low-density amorphous structure of InGaZnO$_4$ at 5.53 grams per cubic centimetre, O atom (of a hydroxyl; neighbours Ga at 1.95 Å (which has 4 O), Zn at 2.07 Å (5 O), Zn at 2.36 Å (5 O); H at 0.968 Å; 0.97 Å from the defect) at interstitial H (charge +1; as a hydroxyl; nearest metals Ga at 2.3 Å, Zn at 2.6 Å, Zn at 2.9 Å, Zn at 3.6 Å and Zn at 3.6 Å), convolved with a 1 eV broadening function, energies calibrated on the observed peak of ZnO
functional: r²SCAN with half a core hole
remark: such values missed their lab check; a learned potential made the glass; includes a lasting rearrangement of the glass
photon energy at which the O K-edge absorption cross section first reaches 0.25 Mb: 534.42 eV
E$_{centroid}$ (O K-edge XAS, 528–548 eV): 540.08 eV
O K-edge XAS peak position (1st of 2 peaks): 536.5 eV
O K-edge absorption peak energy (2nd of 2 peaks): 544.8 eV